We ran r2SCAN on an ordered alloy with Be substituting for 1 of 8 Al atoms in AlN (space group P6₃mc, no. 186) (wurtzite, charge-neutral Al₇BeN₈ supercell, space group P3m1, uniaxial tension along [0001], other stress components relaxed) and found that its [21̄1̄0] lateral strain at a longitudinal tensile strain of 1% is -0.3 %, its [21̄1̄0] lateral strain at a longitudinal tensile strain of 2.5% is -0.7 %, its [21̄1̄0] lateral strain at a longitudinal tensile strain of 5% is -1.2 %, its [21̄1̄0] lateral strain at a longitudinal tensile strain of 7.5% is -1.5 %, its [21̄1̄0] lateral strain at a longitudinal tensile strain of 8.8% is -1.7 % and its [21̄1̄0] lateral strain at a longitudinal tensile strain of 10% is -1.8 %.
We ran r2SCAN on GaAs (space group F4̄3m, no. 216) (compressive loading in the [111] direction, uniaxial stress state) and found that its transverse strain along [11̄0] at 0.8% compressive strain is 0.1 %, its transverse strain along [11̄0] at 2% compressive strain is 0.4 %, its transverse strain along [11̄0] at 4% compressive strain is 0.8 %, its transverse strain along [11̄0] at 6% compressive strain is 1.3 %, its transverse strain along [11̄0] at 8% compressive strain is 1.7 % and its transverse strain along [11̄0] at 10% compressive strain is 2.3 %.
When Al (space group Fm3̄m, no. 225) (tensile loading in the [211] direction, uniaxial stress state) is calculated with r2SCAN, the lateral strain normal to both the tensile axis and [011̄] at 1% elongation is -0.3 %, the lateral strain normal to both the tensile axis and [011̄] at 2.5% elongation is -0.7 %, the lateral strain normal to both the tensile axis and [011̄] at 5% elongation is -1.3 %, the lateral strain normal to both the tensile axis and [011̄] at 7.5% elongation is -2.0 %, the lateral strain normal to both the tensile axis and [011̄] at 10% elongation is -2.7 % and the lateral strain normal to both the tensile axis and [011̄] at 12.5% elongation is -3.5 %.
We ran r2SCAN on Ir (space group Fm3̄m, no. 225) (stretched along [111] with all other stress components relaxed to a constant 8 GPa hydrostatic pressure, stress and strain in excess of their hydrostatic values) and found that its lateral strain normal to both the tensile axis and [11̄0] at 1% elongation is -0.2 %, its lateral strain normal to both the tensile axis and [11̄0] at 2.5% elongation is -0.5 %, its lateral strain normal to both the tensile axis and [11̄0] at 5% elongation is -0.9 % and its lateral strain normal to both the tensile axis and [11̄0] at 7.5% elongation is -1.2 %.
When TiN (space group Fm3̄m, no. 225) (tensile loading in the [221] direction, uniaxial stress state) is calculated with r2SCAN (remark: past the first instability in r2SCAN), the [11̄0] lateral strain at a longitudinal tensile strain of 30% is -3.7 %, the [11̄0] lateral strain at a longitudinal tensile strain of 32.5% is -3.6 %, the [11̄0] lateral strain at a longitudinal tensile strain of 35% is -3.6 % and the [11̄0] lateral strain at a longitudinal tensile strain of 37.5% is -3.4 %.
When Si (space group Fd-3m) (in tension along [111], other stresses relaxed) is calculated with r2SCAN, the [11̄0] lateral strain at a longitudinal tensile strain of 1% is -0.2 %, the [11̄0] lateral strain at a longitudinal tensile strain of 2.5% is -0.4 %, the [11̄0] lateral strain at a longitudinal tensile strain of 5% is -0.7 %, the [11̄0] lateral strain at a longitudinal tensile strain of 7.5% is -1.0 %, the [11̄0] lateral strain at a longitudinal tensile strain of 10% is -1.2 % and the [11̄0] lateral strain at a longitudinal tensile strain of 12.5% is -1.4 %.
We ran r2SCAN on MoSi₂ (space group I4/mmm, no. 139) (C11b-type, [111] tensile loading, transverse and shear stresses relaxed) and found that its lateral strain normal to both the tensile axis and [11̄0] at 1% elongation is -0.1 %, its lateral strain normal to both the tensile axis and [11̄0] at 2.5% elongation is -0.3 %, its lateral strain normal to both the tensile axis and [11̄0] at 5% elongation is -0.5 %, its lateral strain normal to both the tensile axis and [11̄0] at 7.5% elongation is -0.8 % and its lateral strain normal to both the tensile axis and [11̄0] at 10% elongation is -1.0 %.
When CoSi₂ (space group Fm3̄m, no. 225) (CaF2 prototype, tensile axis ∥ [111], constant hydrostatic P = 4 GPa, other σij relaxed, σ = ε = 0 under pressure alone) is calculated with r2SCAN (remark: the structure may change to another form before the highest stress; past the first instability in r2SCAN), the lateral strain normal to both the tensile axis and [11̄0] at 25% elongation is -5.7 %, the lateral strain normal to both the tensile axis and [11̄0] at 27.5% elongation is -6.1 %, the lateral strain normal to both the tensile axis and [11̄0] at 30% elongation is -6.5 %, the lateral strain normal to both the tensile axis and [11̄0] at 32.5% elongation is -7.0 %, the lateral strain normal to both the tensile axis and [11̄0] at 35% elongation is -7.6 % and the lateral strain normal to both the tensile axis and [11̄0] at 37.5% elongation is -8.5 %.
When AlNi (space group Pm3̄m, no. 221) (tensile loading in the [110] direction, uniaxial stress state) is calculated with r2SCAN (remark: past the first instability in r2SCAN), the [001] lateral strain at a longitudinal tensile strain of 25% is -7.8 % and the [001] lateral strain at a longitudinal tensile strain of 27.5% is -8.1 %.
We ran r2SCAN on NiSi (space group Pnma) (MnP-type structure, axes b < a < c, in tension along [001], other stresses relaxed) and found that its [100] lateral strain at a longitudinal tensile strain of 14% is 1.2 %, its [100] lateral strain at a longitudinal tensile strain of 15% is 0.6 %, its [100] lateral strain at a longitudinal tensile strain of 15.3% is 0.3 %, its [100] lateral strain at a longitudinal tensile strain of 15.6% is 0.1 %, its [100] lateral strain at a longitudinal tensile strain of 16.2% is -0.8 % and its [100] lateral strain at a longitudinal tensile strain of 17.5% is -6.7 %.
We ran r2SCAN on InP (space group F-43m) (in compression along [111], other stresses relaxed) and found that its transverse strain along [11̄0] at 0.8% compressive strain is 0.2 %, its transverse strain along [11̄0] at 2% compressive strain is 0.5 %, its transverse strain along [11̄0] at 4% compressive strain is 1.0 %, its transverse strain along [11̄0] at 6% compressive strain is 1.5 %, its transverse strain along [11̄0] at 8% compressive strain is 2.0 % and its transverse strain along [11̄0] at 10% compressive strain is 2.6 %.
When TaLiO₃ (space group R3c, no. 161) (LiNbO₃-type, uniaxial tension along [21̄1̄0], other stress components relaxed) is calculated with r2SCAN, the lateral strain normal to both the tensile axis and [011̄0] at 10% elongation is -1.5 %, the lateral strain normal to both the tensile axis and [011̄0] at 12.5% elongation is -1.6 % and the lateral strain normal to both the tensile axis and [011̄0] at 15% elongation is -1.8 %.